a free-standing (101) slab of polar orthorhombic (Pca21) HfO2 with 8 cation layers (polar axis along c, each face with 1 extra O in peroxide form per 36 Å² surface cell) was studied in PBEsol on r2SCAN+rVV10 geometries (remark: not checked against measurements; includes the effect of the field from its faces' net charge; the bare film is only metastable; it may have no barrier to the lower form; only metastable), where its energy change from the bare film (per O added as a peroxide, taking up O2, negative if favorable) equals -0.469 eV.
Within rev-vdW-DF2, the band of the bend of CH bonded to two C and Hf (the 7th highest in wavenumber of 7 such; 2 modes per cell) at the reacting site after the step O-H* + Hf(MeCp)2Me(OMe) → O-Hf(MeCp)Me(OMe)* + MeCpH on α-cristobalite SiO2(101) slab bearing 4.9 single silanols (≡Si-OH) per square nanometer of surface (cell area 1.6 nm²) (remark: not checked against measurements; the product may have lower forms) is found to have an infrared intensity (per cell, field normal to the surface) of 31 km/mol.